Calculated properties

Ti2NbSn (Fm-3m), In substituting for Sn, 1 in 8
functional: r2SCAN+D3(BJ)
density of states within about 0.4 eV of the Fermi energy: 0.731 states/eV per atom

rock salt ThC(001) surface, 10.6 Å thin film
functional: PET-OMat-S (machine-learned potential)
surface energy: 0.74 J/m²

Hf2CoSi2 (C2/m), (010) surface, 3.8 Å film
functional: PET-OMat-S (machine-learned potential)
surface energy: 2.26 J/m²

Ba<sub>3</sub>CrN<sub>3</sub>(0001) surface (P6<sub>3</sub>/m, no. 176), 13.5 Å thin film
functional: WC
density of states within about 0.2 eV of the Fermi energy: 0.225 states/eV per atom

RbRuF<sub>6</sub>(11-20) surface (R-3m, no. 166), 7.8 Å thin film
functional: HSE06
net magnetic moment μ: 0.38 Bohr magnetons per atom

SrCaZnPAs (Cmc2<sub>1</sub>, no. 36), Zn-site In (InZn), 1 out of 6
functional: PBEsol
energy of substitution: 1.12 eV

ScPtSn (P6<sub>3</sub>mc, no. 186)
functional: PBEsol
bulk modulus B<sub>0</sub>: 110 GPa

Pd<sub>6</sub>Ag<sub>5</sub>Sn (P2/m, no. 10), neutral Ag-on-Pd antisite defect (AgPd) (next to 6 Ag, 4 Pd and 2 Sn), 24-atom cell, μ<sub>i</sub> = μ<sub>i</sub>(pure element)
functional: HSE06
remark: doubtful: it includes the strain energy of another functional's geometry
energy of formation: 0.59 eV

ordered In<sub>0.8</sub>Al<sub>0.2</sub>P<sub>0.4</sub>Sb<sub>0.6</sub> (Imm2, no. 44)
functional: PET-OMat-S (machine-learned potential)
cell volume per atom: 30.8 Å^3/atom

LaScAl<sub>2</sub> (P4/mmm, no. 123), Al-site Zn (ZnAl), doped with 12.5% zinc
functional: PBEsol
density of states within about 0.4 eV of the Fermi energy: 0.620 states/eV per atom

SrNi<sub>2</sub>Si (Pmmn, no. 59), neutral Si-on-Ni antisite defect (SiNi), supercell of 32 atoms
functional: r2SCAN
density of states within about 0.4 eV of the Fermi energy: 0.463 states/eV per atom

Ta<sub>4</sub>AlC<sub>3</sub> MAX phase
functional: LDA
density of states within about 0.4 eV of the Fermi energy: 0.295 states/eV per atom

CaCo<sub>2</sub>BP(100) surface (I4mm, no. 107), 5.4 Å thin film
functional: HSE12s
remark: doubtful: it includes the strain energy of another functional's geometry
surface energy: 2.05 J/m²

ordered Ga<sub>0.2</sub>Al<sub>0.8</sub>As(100) surface (I-4m2, no. 119), 6.0 Å thin film
functional: r2SCAN
surface energy: 0.88 J/m²

Zn4SbP3I4 (Cm)
functional: PBE0
remark: doubtful: it includes the strain energy of another functional's geometry
mixing energy relative to ZnSbI and ZnPI in the Cmcm structure: -7.136 meV/atom

PtNiCu<sub>2</sub>Al<sub>6</sub> (Cm, no. 8)
functional: PET-OMat-S (machine-learned potential)
Hill-averaged shear modulus G<sub>H</sub>: 69.97 GPa
VRH-averaged elastic modulus E: 175.8 GPa
Hill-averaged Poisson ratio: 0.256
longitudinal wave velocity of the polycrystalline aggregate: 5.960 km/s
polycrystalline transverse sound velocity: 3.413 km/s
Debye temperature from elastic constants: 457.7 K

BeCdSe<sub>2</sub> (Pmn2<sub>1</sub>, no. 31)
functional: HSE06
theoretical largest gap near E<sub>F</sub>: 2.387 eV
theoretical electronic gap between occupied and empty levels: 2.387 eV

Zr<sub>4</sub>AlAs (P4/mcc, no. 124)
functional: v2-sregTM
density of states within about 0.4 eV of the Fermi energy: 0.659 states/eV per atom

Mg<sub>2</sub>BeCd<sub>3</sub>Te<sub>6</sub> (P3m1, no. 156)
functional: HSE06
ΔE<sub>f</sub>: -0.67 eV/atom

RbO<sub>4</sub>I (I4<sub>1</sub>/a, no. 88)
functional: r2SCAN
remark: doubtful: two programs disagree under PBEsol
theoretical lowest direct bandgap: 3.269 eV

KAs<sub>4</sub>O<sub>6</sub>Br (P6/mmm, no. 191), neutral Br self-interstitial (Br<sub>i</sub>), 36-atom cell, μ<sub>i</sub> = μ<sub>i</sub>(pure element)
functional: HSE06
energy of formation: 1.70 eV

ordered Rb<sub>0.5</sub>K<sub>0.5</sub>AgTe(11-20) surface (P-3m1, no. 164), 7.1 Å thin film
functional: HSE06
theoretical E<sub>g</sub>: 2.25 eV

RuO2 (Pa-3)
functional: LDA
density of states within about 0.4 eV of the Fermi energy: 0.560 states/eV per atom

chalcopyrite AgInSe<sub>2</sub> (I-42d, no. 122), Se-site As (AsSe), 1 out of 20
functional: PBEsol
theoretical electronic gap between occupied and empty levels: 0.000 eV